At the N12 level, Co3CuInSb in P3m1 shows a magnetic moment of 0.2 μB per atom.